{"formula": "Sc-Nb-Ru compound ScNbRu2", "sg": "P4/mmm", "xc": "DFT-r2SCAN", "σ_abs/V for a small spherical nanoparticle in water at λ = 400–700 nm [μm²/μm³]": 7.9, "σ_abs/V for a small spherical nanoparticle in water at λ = 700–1350 nm [μm²/μm³]": 3.6}
{"formula": "La-Ti-Ta-Ir compound LaTiTaIr2", "sg": "I-4m2", "xc": "DFT-r2SCAN", "σ_abs/V for a small spherical nanoparticle in water at λ = 400–700 nm [μm²/μm³]": 14, "σ_abs/V for a small spherical nanoparticle in water at λ = 700–1350 nm [μm²/μm³]": 5.7}
{"formula": "HfGa3", "sg": "Pm-3m", "xc": "DFT-r2SCAN", "σ_abs/V for a small spherical nanoparticle in water at λ = 400–700 nm [μm²/μm³]": 14, "σ_abs/V for a small spherical nanoparticle in water at λ = 700–1350 nm [μm²/μm³]": 2.7}
{"formula": "Y2MgRu5B2 (yttrium magnesium ruthenium boride)", "sg": "P4/mbm", "xc": "DFT-r2SCAN", "σ_abs/V for a small spherical nanoparticle in water at λ = 400–700 nm [μm²/μm³]": 19, "σ_abs/V for a small spherical nanoparticle in water at λ = 700–1350 nm [μm²/μm³]": 5.2}